DFT results

C10H8ClP3 (space group #2)
functional: PBEsol+D3
theoretical band gap: 1.87 eV

KLiVF6 (potassium lithium vanadium fluoride) (space group #149)
functional: DFT-PBEsol
magnetic moment: 0.11 μB/atom

GdSc2ZnN (gadolinium scandium zinc nitride) (space group #123), P = 10 GPa
functional: DFT-HSE06
theoretical band gap: 0.00 eV

RbCoGaF6 (space group P-31m)
functional: DFT-r2SCAN
density: 3.637 g/cm³
mean distance to the nearest neighbour: 2.048 Å
lattice constant a: 5.329 Å
lattice constant c: 12.18 Å

Ag2Si3 (silver silicide) (space group #164)
functional: PET-OMAD-S (machine-learned potential)
volume: 17.8 Å³/atom

Y2Hf3ZrRh6 intermetallic (space group #107)
functional: PET-OMat-S (machine-learned potential)
elastic constant C44: 40.41 GPa
Poisson's ratio (Hill average): 0.364
longitudinal speed of sound in a polycrystal: 4.223 km/s
transverse speed of sound in a polycrystal: 1.954 km/s
elastic Debye temperature: 247.4 K

V12Mo2SiGe (space group #202)
functional: DFT-PBEsol
volume: 13.3 Å³/atom

Mg2PbSe2Te (space group #36), same cell size and shape as Mg2CdSe2Te
functional: LMBJ
hole mass (harmonic mean over directions): 0.960 m_e

PbSnHgTe3 (lead tin mercury telluride) (space group #44)
functional: PET-OMat-S (machine-learned potential)
remark: without LO-TO splitting
highest zone-center phonon: 104 cm-1

NiAl2 intermetallic (space group #12), biaxially strained by -1.5% in the (100) plane
functional: PET-MAD-S 1.6 (machine-learned potential)
volume: 13.0 Å³/atom

SrNiGa6 intermetallic (space group #123)
functional: DFT-r2SCAN
density of states within about 0.2 eV of the Fermi level: 0.269 states/eV per atom
shear modulus (Hill average): 45.43 GPa
Young's modulus (Hill average): 113.4 GPa
elastic constant C11: 142.2 GPa
elastic constant C12: 25.53 GPa
elastic constant C13: 49.23 GPa

NaMnAsO4 (space group #82), spin spiral, turn angle 120°
functional: PBEsol+U
largest spin moment on one atom: 3.948 μB
energy relative to the parallel start: -2.496 meV per Mn atom

KCuF6 (space group R-3)
functional: DFT-HSE06
remark: doubtful: two programs disagree under PBEsol
lattice constant a: 7.579 Å
mean distance from the K site to its 12 nearest neighbours: 2.953 Å

Sn3Zn2Te5 (space group R-3m), at 4 GPa
functional: DFT-r2SCAN
density of states within about 0.2 eV of the Fermi level: 0.168 states/eV per atom

Pb2Ge3C (space group #156)
functional: DFT-PBEsol
elastic constant C33: 102.3 GPa
elastic constant C44: 20.58 GPa
Poisson's ratio (Hill average): 0.305
longitudinal speed of sound in a polycrystal: 3.467 km/s
transverse speed of sound in a polycrystal: 1.836 km/s
elastic Debye temperature: 211.4 K

ordered GeSe0.75Te0.25 (space group #6), uniaxial [010] strain of -1.6%
functional: r2SCAN+rVV10
lattice constant a: 4.657 Å
lattice constant b: 3.827 Å
lattice constant c: 11.14 Å
density: 5.479 g/cm³
mean distance to the nearest neighbour: 2.574 Å
shortest distance from Se to its first shell of neighbours: 2.542 Å